EAM (force field) gives Co3Pt2Pd2Ni (P-4m2) an elastic stiffness constant C44 of 96.50 GPa, a νH of 0.368, a polycrystalline longitudinal sound velocity of 4.728 km/s, a polycrystalline shear wave velocity of 2.159 km/s and a Debye temperature ΘD from the average sound velocity of 308.7 K.